DFT results

Q: What does HSE06 give for As₂HfO₈Sr in C2/m, No. 12?
A: The calculated least direct gap is 5.89 eV, the calculated band gap with spin-orbit coupling is 5.87 eV and the calculated least direct gap with spin-orbit coupling is 5.89 eV.